First-principles data

Rh, film with its surfaces parallel to the (001) planes, roughly 12 angstroms thick by PBE => vacuum work function 5.08 eV
CaAgNiP2 [I-4m2, tetragonal], (1 0 0) surface plane, 6.1 Å thick film by PBE => vacuum work function 3.71 eV